First-principles data

[r2SCAN+rVV10] hydrogenated amorphous silicon nitride (SiN:H) with 20% H (modelled as Si44N62H26), reaction Si-N + NH3 → Si-NH2 + H-N of one molecule with one Si-N bond, at one 1.75 Å bond picked as typical, with the attacked Si bonded to 4 N, and the leaving N to 3 Si at angles of 116° and 125° to the bond, in the product (remark: the glass is a bond-switching model; the attacked bond doesn't fully break): distance between the attacked Si and the leaving N = 1.95 Å, d(Si–N) between the attacked atom and the N from the molecule = 1.86 Å, d(N_molecule–H_transferred) = 2.65 Å, internuclear distance r from the migrating H to the leaving-group N = 1.03 Å